DFT results

Within harmonic transition-state theory on r2SCAN+rVV10//rev-vdW-DF2, SiH₂I₂(ads) → SiH₂I(ads) + I(ads) on Si-terminated TaSi₂(10-12), CH₃O-precovered at 7.9 nm⁻² (1.53 nm² cell) (remark: the same calculation in rev-vdW-DF2 missed its lab check on clean surfaces' barriers; the layer has a lower arrangement that the search missed; the surface itself rearranges; counts from the reactant's rearranged layer; the top may be too high, as its layer is in a higher form than the reactant's; the search may have missed a lower arrangement of the layer; may include a further rebuilding of the surface; the barrier may be far too high, as the top wasn't joined to the reactant; no saddle, as the path falls straight to the products; further bonds break past the saddle) is found to have a log10 of the reactive uptake coefficient at 300 °C, excluding site blocking by the layer of -12.7.

the reaction Mo(PhMe)2* → Mo(cyclo[C(CH2)CHCHCHCHCH])(PhMe)* + H* on Mo(110) precovered with 1.1 PhMe per nm² (1.75 nm² cell) was studied in harmonic transition-state theory on r2SCAN+rVV10//rev-vdW-DF2 (remark: the same calculation in rev-vdW-DF2 missed its lab check on clean surfaces' barriers; the barrier may be far too high, as the path may not begin at the reactant's lowest pose; any barrier to entering the layer is left out; may be too fast, as any rise to the separated fragments isn't counted), where its log10 of the reactive uptake coefficient at 300 °C, excluding site blocking by the layer equals 0.0.